First-principles data

With HSE06 on r2SCAN geometries, we obtain for an O atom (bonded to 1 In, 1 Ga and 1 Zn; to 1 Ga and 2 Zn without the defect; 2.65 Å from the defect) at an O vacancy (charge 0; the missing O was bonded to 2 In and 1 Ga; nearest metals In at 1.5 Å, Ga at 1.9 Å, Zn at 3.0 Å, In at 3.1 Å and Ga at 3.4 Å) in reduced-density amorphous InGaZnO$_4$ (ρ = 4.75 g cm⁻³) (remark: such values missed their lab check; a learned potential made the glass; includes a lasting rearrangement of the glass) a ¹⁷O C_Q of 5.36 MHz.